{"compound": "W solute atom at the Σ9 (221) symmetric tilt grain boundary about the [1-10] axis in body-centred cubic Mo", "system": "substitutional at the most compressed Mo site, one solute per 0.89 nm²", "method": "r2SCAN", "remark": "this method missed its lab check", "ΔE_seg (bulk Mo substitutional reference, negative = exothermic segregation) [eV]": 0.19}